Computed values

We ran the Bethe-Salpeter equation (on r²SCAN's bands, from HSE06's gap) on ZnBeO₂ in #33 (gap: HSE06) and found that its first bright exciton energy (based on the HSE06 gap) is 4.38 eV.